LaTi5Al4 (P4/mmm) was studied in HISS, where its density of states within about 0.2 eV of the Fermi level equals 0.568 states/eV per atom.